DD-RSH-CAM run on luzonite Ga₀.₇₅Al₀.₂₅As, oxygen on the arsenic site, alloy with ordered site occupancies finished: nearest-neighbour O–Al distance, charge state +1 = 1.83 angstrom, oxygen displacement from the lattice site in the +1 charge state = 0.48 angstrom, nearest-neighbour O–Al distance, charge state -1 = 1.72 angstrom, oxygen displacement from the lattice site in the -1 charge state = 0.89 angstrom